Computed values

compound; system; functional; remark; Arrhenius activation energy of molecular desorption (250 °C) [eV]; log10 of the prefactor of molecular desorption in s⁻¹ (250 °C); log10 of the rate constant of molecular desorption in s⁻¹ (150 °C); log10 of the rate constant of molecular desorption in s⁻¹ (250 °C); log10 of the rate constant of molecular desorption in s⁻¹ (350 °C)
clean (110) facet of Mo; "Mo(CO)6 adsorbed on a full inhibitor layer of benzotriazole (bound by benzotriazole → C6H5N3*; 2.0 per nm²), surface cell area 1.54 nm²"; transition-state theory on r2SCAN+rVV10; "not checked against measurements; with estimated vibrations"; 0.52; 16.4; 10.3; 11.5; 12.2